Computed values

compound; system; method; remark; lattice parameter b [Å]
germanium monosulfide (GeS); atomically thin sheet; PBE; doubtful; 4.496